DFT results

Calculations on the BiInAuNi₃ (112̄0) surface (space group P3m1, no. 156) (4.4 Å thick) with r2SCAN meta-GGA yield a mean distance to the nearest neighbour of 2.552 Å, a distance between the film's outermost nuclei of 3.455 Å and a shortest distance between two atoms of 2.513 Å. Calculations on Zn_Au× (next to 1 Zn) in ZnAu₂PtBa₆ (space group R3, no. 146) (vs. pure elements, 30 atoms/cell) with vdW-DF2 (remark: doubtful: it includes the strain energy of another functional's geometry) yield a formation energy of 1.48 eV. Calculations on SnPt3S4Se4 (space group P-3m1) with HSE06+D3(BJ) yield a calculated widest gap near the Fermi level of 0.901 eV and a calculated gap between filled and empty levels of 0.901 eV. With DFT (PBEsol), we obtain for the (110) surface of Sc3HfCu2 (space group P4/mmm) (6.8 Å film) a calculated band gap of 0.00 eV. Calculations on La6Al2O (space group Fm-3m) with r2SCAN+SOC yield a density of states within about 0.4 eV of the Fermi level of 0.972 states/eV per atom. With DFT (PBEsol), we obtain for the In₃Ni₇ (010) surface (space group C2/m, no. 12) (7.6 Å thick) a surface energy of 1.77 J/m². With DFT (PBEsol), we obtain for Co_Pd (6-fold site) in Zn₄Pd₁₃La₆ (space group Im3̄m, no. 229) (1 out of 26) a substitution energy of 1.34 eV. Calculations on BiSnAu (space group F4̄3m, no. 216) with vdW-DF3-opt2 (remark: doubtful) yield a density of states within about 0.2 eV of the Fermi level of 0.402 states/eV per atom. Calculations on Pt_Au in Sn₃CuAu₂ (space group Cmcm, no. 63) (25% Pt-doped) with HSE06 hybrid DFT yield a density of states within about 0.4 eV of the Fermi level of 0.320 states/eV per atom. With vdW-DF3-opt1, we obtain for MgNi6Ge6 (space group P6/mmm) a density of states within about 0.4 eV of the Fermi level of 0.473 states/eV per atom. With SevenNet-0 (machine-learned potential), we obtain for Rb5CuSb2 (space group R-3m) a formation energy of -0.31 eV per atom. Calculations on a (110)-cut slab of Au₈Pd (~12 Å thick ({100} of the parent cubic lattice), outermost Au replaced by Li) with DFT (PBEsol) yield a density of states within about 0.2 eV of the Fermi level of 0.309 states/eV per atom.